At the r2SCAN meta-GGA level, hexagonal Mg4Rh2GaSi (P-6m2) shows a formation energy of -0.5 eV/atom.
At the r2SCAN meta-GGA level, trigonal AgAu2 (P-3m1) shows a formation energy of 0.0 eV/atom.
At the r2SCAN meta-GGA level, orthorhombic Mg2Pt3Al5 (Cmc21) shows a formation energy of -0.8 eV/atom.
At the r2SCAN+rVV10 level, triclinic CrNb2Te2Se4 (P1) shows a formation energy of -0.7 eV/atom.